Simulation summary

## Co2Fe [C2/m]
HSEsol results
calculated bandgap energy: 0.00 eV

## BaCaCoNNa [Imma]
AM05 results
remark: doubtful: it includes the strain energy of another functional's geometry
mixing energy relative to Ba2CoNaN and Ca2CoNaN in the P4/mmm structure: 44.19 meV/atom